Calculated properties

| crystal | system | theory | remark | result |
|---|---|---|---|---|
| amorphous mixed oxide of indium, gallium and zinc in the atomic proportions 4:1:1 | O atom (neighbours In at 2.15 Å (which has 5 O), In at 2.18 Å (5 O), Zn at 2.20 Å (5 O), In at 2.34 Å (6 O); 6.32 Å from the defect) at an O vacancy holding one H (charge 0; as H on metal; the missing O was bonded to 3 In and 1 Zn; nearest metals Zn at 1.6 Å, In at 2.1 Å, In at 2.2 Å, In at 3.6 Å and In at 3.6 Å) | r2SCAN | a learned potential made the glass; this form is never the stable one in HSE06 | site-projected s spin magnetisation (PAW sphere) 0.006 electrons; on-site p spin magnetisation within the PAW radius 0.088 electrons |
| low-density amorphous InGaZnO4 (5.24 g/cm³) | In atom (neighbours O at 2.06, 2.06, 2.08 and 2.12 Å; nearest metal Zn at 3.17 Å; 3.74 Å from the defect) at an O vacancy (charge +1; the missing O was bonded to 1 In, 1 Ga and 1 Zn; nearest metals Ga at 1.5 Å, Zn at 2.0 Å, In at 2.4 Å, Zn at 3.0 Å and In at 3.6 Å) | LAK on r²SCAN geometries | a learned potential made the glass; this form is never the stable one in HSE06 | site-projected s spin magnetisation (PAW sphere) 0.003 electrons; on-site p spin magnetisation within the PAW radius 0.002 electrons; local d spin magnetization in the PAW sphere 0.001 electrons |
| amorphous mixed oxide of indium, gallium and zinc in the atomic proportions 1:2:1 | O atom (neighbours In at 2.12 Å (which has 5 O), In at 2.14 Å (5 O), Zn at 2.14 Å (5 O), In at 2.23 Å (6 O); 3.18 Å from the defect) at an O vacancy (charge +1; the missing O was bonded to 1 In, 2 Ga and 1 Zn; nearest metals Ga at 1.8 Å, In at 1.9 Å, Ga at 2.5 Å, Zn at 2.6 Å and Ga at 3.8 Å) | LAK on r²SCAN geometries | a learned potential made the glass; this form is never the stable one in HSE06 | site-projected s spin magnetisation (PAW sphere) 0.003 electrons; on-site p spin magnetisation within the PAW radius 0.051 electrons |
| amorphous mixed oxide of indium, gallium and zinc in the atomic proportions 1:1:4 | O atom (neighbours Ga at 1.85 Å (which has 3 O), Ga at 1.85 Å (4 O), Zn at 1.99 Å (4 O); 3.13 Å from the defect) at an O vacancy (charge +1; the missing O was bonded to 1 Ga and 2 Zn; nearest metals Ga at 1.8 Å, Zn at 2.0 Å, Zn at 2.3 Å, Zn at 3.1 Å and Zn at 3.1 Å) | LAK on r²SCAN geometries | a learned potential made the glass; this form is never the stable one in HSE06 | site-projected s spin magnetisation (PAW sphere) 0.005 electrons; on-site p spin magnetisation within the PAW radius 0.053 electrons |
| amorphous Ga-Zn oxide (Ga:Zn = 1:1) | O atom (neighbours Ga at 1.85 Å (which has 4 O), Zn at 2.02 Å (4 O), Zn at 2.05 Å (4 O), Zn at 2.15 Å (5 O); 2.3 Å from the defect) at interstitial H (charge 0; as H on metal; nearest metals Zn at 1.8 Å, Zn at 1.9 Å, Ga at 2.5 Å, Ga at 3.2 Å and Zn at 3.5 Å) | r2SCAN | a learned potential made the glass; the structure isn't a minimum in HSE06; this form is never the stable one in HSE06 | site-projected s spin magnetisation (PAW sphere) 0.006 electrons; on-site p spin magnetisation within the PAW radius 0.155 electrons |
| amorphous mixed oxide of indium, gallium and zinc in the atomic proportions 4:2:3 | In atom (neighbours O at 2.14, 2.15, 2.16, 2.17, 2.21 and 2.27 Å; nearest metal Zn at 3.20 Å; 4.55 Å from the defect) at an O vacancy (charge +1; the missing O was bonded to 2 In and 2 Zn; nearest metals In at 1.9 Å, Zn at 2.2 Å, In at 2.3 Å, Zn at 2.6 Å and In at 3.4 Å) | r2SCAN | a learned potential made the glass; this form is never the stable one in HSE06 | site-projected s spin magnetisation (PAW sphere) 0.001 electrons; on-site p spin magnetisation within the PAW radius 0.001 electrons; local d spin magnetization in the PAW sphere 0.001 electrons |
| amorphous indium-zinc oxide (1:5 In:Zn) | O atom (neighbours Zn at 1.93 Å (which has 4 O), Zn at 1.96 Å (4 O), Zn at 1.98 Å (4 O), Zn at 2.07 Å (4 O); 2.62 Å from the defect) at interstitial H (charge 0; as H on metal; nearest metals Zn at 1.7 Å, Zn at 1.8 Å, Zn at 2.1 Å, Zn at 3.0 Å and Zn at 3.1 Å) | HSE06 on r²SCAN geometries | a learned potential made the glass; the structure isn't a minimum in HSE06; this form is never the stable one in HSE06 | site-projected s spin magnetisation (PAW sphere) 0.003 electrons; on-site p spin magnetisation within the PAW radius 0.090 electrons |
| amorphous indium-zinc oxide (1:2 In:Zn) | In atom (neighbours O at 2.11, 2.15, 2.16 and 2.17 Å; nearest metal Zn at 3.00 Å; 1.97 Å from the defect) with the most spin in its sphere at an O vacancy (charge +1; the missing O was bonded to 2 In and 2 Zn; nearest metals In at 2.0 Å, Zn at 2.3 Å, Zn at 2.5 Å, In at 2.7 Å and Zn at 3.2 Å) | HSE06 on r²SCAN geometries | a learned potential made the glass; it may ionize in a larger cell; this form is never the stable one in HSE06 | site-projected s spin magnetisation (PAW sphere) 0.078 electrons; on-site p spin magnetisation within the PAW radius 0.060 electrons; local d spin magnetization in the PAW sphere 0.014 electrons |